We ran LAK on nitrogen at the silicon position in Sn3Ge2Si [P3m1, no. 156] (1 in 4) (remark: doubtful: it includes the strain energy of another functional's geometry) and found that its ΔE_sub is 1.78 eV.

When chromium at the iron position in FeI2 [P-3m1, no. 164] (1 in 8) is calculated with PET-OMat-S (machine-learned potential) (remark: doubtful: it includes the strain energy of another functional's geometry), the ΔE_sub is -0.79 eV.

When tantalum at the titanium position in C49 TiSi2 (1 in 10) is calculated with MACE-MPA-0 (machine-learned potential), the ΔE_sub is 0.51 eV.

We ran GGA-PBE on Rb substituting for Ba in Ba2ZrTiO6 [Fm-3m] (1 in 8) and found that its ΔE_sub is 4.28 eV.

We ran SevenNet-l3i5 (machine-learned potential) on carbon at the nitrogen position (next to 1 Ge and 3 Zn) in ZnGeN2 [R3m, no. 160] (under -0.8% of biaxial strain in the (0001) plane (on the ordered crystal's own axes), 1 in 14) and found that its ΔE_sub is 3.21 eV.

We ran LDA on tin at the indium position in ordered In0.5Ga0.5AlO3 [Cm, no. 8] (1 in 4) (remark: doubtful: it includes the strain energy of another functional's geometry) and found that its ΔE_sub is 1.54 eV.

When antimony at the germanium position in Sn2HfGeN4 [Cm, no. 8] (1 in 4) is calculated with SevenNet-l3i5 (machine-learned potential), the ΔE_sub is 1.85 eV.

When antimony at the silicon position in MnP-type PdSi [Pnma, no. 62] (1 in 16) is calculated with PET-OMat-S (machine-learned potential), the ΔE_sub is 0.89 eV.

We ran GGA-PBEsol on lead at the indium position in zinc-blende InN (1 in 16) (remark: doubtful) and found that its ΔE_sub is 1.53 eV.

When palladium at the platinum position in Pt2Al3 [P-3m1, no. 164] (1 in 12) is calculated with PET-OMat-S (machine-learned potential), the ΔE_sub is 0.54 eV.

We ran r²SCAN on aluminum at the silicon position in ordered Ge0.875Si0.125 [P3m1, no. 156] (1 in 4) (remark: doubtful) and found that its ΔE_sub is 0.16 eV.

We ran PET-OMAD-S (machine-learned potential) on Cd substituting for Sb in LaPtSb [F-43m] (1 in 8) and found that its ΔE_sub is 1.51 eV.

When tin at the aluminum position (5-fold site) in LaAgAl3 [I4mm, no. 107] (1 in 27) is calculated with PBE+D3(BJ) (remark: doubtful: it includes the strain energy of another functional's geometry), the ΔE_sub is 0.00 eV.

When Br substituting for Se (site 1 of 3) in Mg4TeSe3 [R3m] (under -3% of biaxial strain in the (0001) plane (on the ordered crystal's own axes), 1 in 12) is calculated with r²SCAN (remark: doubtful: it includes the strain energy of another functional's geometry), the ΔE_sub is 2.05 eV.

We ran PET-MAD-S 1.6 (machine-learned potential) on phosphorus at the selenium position (next to 1 Pt and 2 Sn) in SnPtS2Se2 [Pm, no. 6] (1 in 8) (remark: doubtful: it includes the strain energy of another functional's geometry) and found that its ΔE_sub is 1.46 eV.

We ran LAK on tellurium at the arsenic position (site 5 of 6) in Ga5Al2PAs6 [Cm, no. 8] (1 in 18) (remark: doubtful: it includes the strain energy of another functional's geometry) and found that its ΔE_sub is 1.48 eV.

When boron at the nitrogen position in rock-salt TiN (1 in 16) is calculated with rSCAN (remark: doubtful: it includes the strain energy of another functional's geometry), the ΔE_sub is 2.64 eV.

We ran GGA-PBE on Ta substituting for Ir (site 1 of 2) in WIr3O8 [Immm] (1 in 6) and found that its ΔE_sub is -5.85 eV.

We ran PET-MAD-S 1.6 (machine-learned potential) on tin at the aluminum position (next to 10 Al and 2 Mo) in MoAl5 [C2/c, no. 15] (1 in 30) and found that its ΔE_sub is 1.42 eV.

We ran GGA-PBE on hafnium at the yttrium position in B1 YSb (1 in 16) (remark: doubtful: it includes the strain energy of another functional's geometry) and found that its ΔE_sub is 1.65 eV.

We ran r2SCAN+rVV10 on In substituting for Pd in kotulskite (PdTe) [P63/mmc] (1 in 16) (remark: doubtful: it includes the strain energy of another functional's geometry) and found that its ΔE_sub is 0.61 eV.

We ran r²SCAN on tantalum at the iridium position in post-perovskite CaIrO3 (1 in 6) (remark: doubtful: it includes the strain energy of another functional's geometry) and found that its ΔE_sub is -7.30 eV.

When bismuth at the molybdenum position in ordered W0.5Mo0.5Se2 [C2/m, no. 12] (1 in 4) is calculated with MACE-MPA-0+D3(BJ) (machine-learned potential), the ΔE_sub is 4.27 eV.

We ran PET-OMAD-S (machine-learned potential) on aluminum at the germanium position (next to 3 Ge and 1 Si) in Ge3Si2C [P3m1, no. 156] (1 in 12) and found that its ΔE_sub is 0.46 eV.